Computed values

A (1 0 0) slab of YZnRhGe2 [#119] (8.0 Å film) was studied in r2SCAN meta-GGA, where its surface energy γ equals 1.38 J/m2. Within DFT-LDA, ordered Cs0.5Rb0.5BrF [#63] is found to have an average volume per atom of 26.2 Å3/atom. A (1 1 0) slab of TaNiAl2 [#123] (10.0 Å film) was studied in GGA-PBEsol, where its N(E) within ~0.2 eV of EF equals 0.481 states/eV per atom. Within HSE06 hybrid DFT, a Zn_{Ag} center (4-fold site) in YAg6Al4 [#187] (1 in 18) is found to have a N(E) within ~0.4 eV of EF of 0.260 states/eV per atom. Within r2SCAN meta-GGA, a Sn_{Ge} center in BaMg2AgGe [#107] (1 in 5) is found to have an a-axis lattice constant of 4.612 Å, a cell parameter along the c axis of 12.22 Å, a mean dopant–neighbour distance over the 5 closest atoms of 2.890 Å and a ΔV_atom/V_atom of 1.937 %. Within PET-OMat-S (machine-learned potential), a neutral Va_{Mg} center in Rb2MgCl2Br2 [#139] (35-atom cell, from the pure elements) is found to have a formation energy of 6.64 eV. The (001) surface of LaSe2 [P21/c] (16.8 Å film) was studied in GGA-PBEsol, where its conduction band minimum below the vacuum level equals 3.90 eV. PuOF [#129] was studied in PBEsol+U (remark: doubtful: the result may have an error that comes from the set-up or the analysis), where its largest atomic spin magnetic moment equals 4.323 Bohr magnetons. A neutral Va_{In} center (site 1 of 3) in In2GaP3 [#25] (24-atom cell) was studied in SCAN+rVV10 (remark: doubtful: the moment doesn't fit the electron count, so bands are partly filled on this k-mesh), where its total magnetic moment per cell equals 1.333 Bohr magnetons and its largest atomic spin magnetic moment equals 0.150 Bohr magnetons. Within DFT-LDA, a (0 0 1) slab of SrHN [#63] (13.6 Å film) is found to have a conduction band minimum below the vacuum level of 1.80 eV. Within GAM, a neutral Va_{Y} center in Y3Ir2In4 [#174] (27-atom cell, from the pure elements) (remark: doubtful: it includes the strain energy of another functional's geometry) is found to have a formation energy of 3.36 eV. The (0001) surface of TaCo3 [P63/mmc] (4.1 Å film) was studied in GGA-PBEsol, where its N(E) within ~0.2 eV of EF equals 0.930 states/eV per atom, its spin polarisation near the Fermi level equals -54.06 % and its largest atomic spin magnetic moment equals 1.060 Bohr magnetons.